1. Zr2Ni2Ag (space group P4/mbm), (100) surface, 10.5 Å film: DFT-PBEsol (remark: doubtful: the average over energy may be far from the value at the Fermi level itself, and can even change the other way) DOS near E_F (about ±0.2 eV) 0.741 states/eV per atom
2. orthorhombic WScO4 (space group Cmmm, #65): DFT-PBEsol DOS near E_F (about ±0.2 eV) 0.342 states/eV per atom, Hill-averaged shear modulus G_H 88.27 GPa, Hill Young's modulus E_H 232.8 GPa, ν_VRH 0.319, speed of sound (longitudinal, polycrystalline) 6.858 km s⁻¹, transverse acoustic velocity v_T in polycrystalline form 3.539 km s⁻¹
3. hexagonal Al2Sc (space group P6/mmm, #191), (11-20) face, 8.9 Å slab: mBEEF DOS near E_F (about ±0.2 eV) 0.527 states/eV per atom
4. rhombohedral Y4C2Te (space group R-3m, #166): r2SCAN+SOC DOS near E_F (about ±0.2 eV) 0.471 states/eV per atom
5. monoclinic GaCuV2 (space group P21/m, #11): DFT (LDA) DOS near E_F (about ±0.2 eV) 0.652 states/eV per atom
6. PuPd2Si2 (space group I4/mmm), (100) surface, 8.1 Å film: TASK (remark: not the ground state) DOS near E_F (about ±0.2 eV) 0.999 states/eV per atom, spin polarization around the Fermi energy 58.55 %, maximum site-projected spin moment 5.614 μB
7. MgZr2As2 (space group P4/mbm): DFT-r2SCAN DOS near E_F (about ±0.2 eV) 0.370 states/eV per atom
8. tetragonal ordered CoGa0.75Al0.25 (space group P4/mmm, #123), (110) face, 6.0 Å slab: DFT-r2SCAN DOS near E_F (about ±0.2 eV) 0.791 states/eV per atom
9. hexagonal GaPd2Ba (space group P63/mmc, #194), (10-10) face, 7.6 Å slab: r2SCAN+SOC (remark: doubtful) DOS near E_F (about ±0.2 eV) 0.625 states/eV per atom
10. hexagonal Ag2LaMg (space group P63/mmc, #194), (11-20) face, 9.6 Å slab: DFT-r2SCAN DOS near E_F (about ±0.2 eV) 0.748 states/eV per atom
11. monoclinic Bi2In3Ca (space group C2/c, #15), (110) face, 11.2 Å slab: DFT-HSE06 DOS near E_F (about ±0.2 eV) 0.195 states/eV per atom
12. Mg4PdAl, (100) film, about 10 Å thick, with Ag for the outermost Mg: MS-B86bl (remark: doubtful) DOS near E_F (about ±0.2 eV) 0.381 states/eV per atom
13. tetragonal ZnNiY2 (space group P4/mmm, #123), (110) face, 12.1 Å slab: DFT-PBEsol DOS near E_F (about ±0.2 eV) 0.717 states/eV per atom
14. tetragonal GaNiZr4 (space group P4/mcc, #124), (101) face, 4.1 Å slab: r2SCAN+rVV10 DOS near E_F (about ±0.2 eV) 0.953 states/eV per atom
15. orthorhombic BiZnCu (space group Cmcm, #63): rVV10 DOS near E_F (about ±0.2 eV) 0.313 states/eV per atom, Hill-averaged shear modulus G_H 17.82 GPa, Hill Young's modulus E_H 47.39 GPa, ν_VRH 0.330
16. orthorhombic In5TaTi6 (space group Cmmm, #65), (010) face, 13.1 Å slab: r2SCAN+D3(BJ) DOS near E_F (about ±0.2 eV) 1.005 states/eV per atom
17. orthorhombic Ag2H2F5 (space group Immm, #71), (100) face, 5.3 Å slab: DFT (LDA) DOS near E_F (about ±0.2 eV) 0.517 states/eV per atom
18. Sn4Au5Cu, (110) thin film, thickness ~12 Å, Si replacing the outermost Sn atoms: vdW-DF2 DOS near E_F (about ±0.2 eV) 0.427 states/eV per atom
19. CeAgSi2 (space group Cmcm), (100) surface, 8.3 Å film: DFT-PBEsol DOS near E_F (about ±0.2 eV) 1.947 states/eV per atom, spin polarization around the Fermi energy 59.46 %, maximum site-projected spin moment 0.910 μB
20. IrAgGe2 (space group Pmn21): optB88-vdW DOS near E_F (about ±0.2 eV) 0.334 states/eV per atom
21. rhombohedral Rh4YMgSb2 (space group R-3m, #166), (11-20) face, 8.9 Å slab: DFT-PBEsol DOS near E_F (about ±0.2 eV) 0.570 states/eV per atom
22. tetragonal Ni2PtFe (space group I-4m2, #119), (100) face, 5.4 Å slab: r2SCAN+rVV10 DOS near E_F (about ±0.2 eV) 0.933 states/eV per atom, spin polarization around the Fermi energy -69.79 %, maximum site-projected spin moment 3.425 μB
23. orthorhombic NiYGe3 (space group Cmmm, #65): DFT-PBEsol DOS near E_F (about ±0.2 eV) 0.290 states/eV per atom
24. CaNiSb2 (space group P4/nmm): HISS (remark: doubtful) DOS near E_F (about ±0.2 eV) 0.384 states/eV per atom